V2W3Sn (space group Cmmm, orthorhombic) | TM (remark: doubtful: it includes the strain energy of another functional's geometry) | energy of mixing from V5Sn and W5Sn in the Cmmm structure 29.09 meV/atom